First-principles data

Crystal, Space group, expt., Functional, Remark, Static dielectric constant
TiSiO4, Cmmm, "Ti0.5Si0.5O2 (alloy): static permittivity = 23 (sol-gel film calcined at 600 C, 0.5 kHz to 13 MHz, approximate)", DFT (PBEsol), doubtful, 103